Calculated properties

Be2CrF6 [C2/c] by r2SCAN+rVV10 => formation energy per atom -3.23 eV per atom
monoclinic PtIn [C2/m] by r2SCAN => density 13.65 g/cm3, decomposition energy (negative if stable) 54 meV/atom, cohesive energy per atom 4.61 eV per atom, total density of states (TDOS) at EF 0.33 per eV per atom
trigonal Ag₂AlCrO₄ [P-3m1] by r2SCAN+U => density 6.49 g/cm3, decomposition energy (negative if stable) 7 meV/atom
rhombohedral BaPbZr₂O₆ [R3] by PBE => formation energy per atom -2.87 eV per atom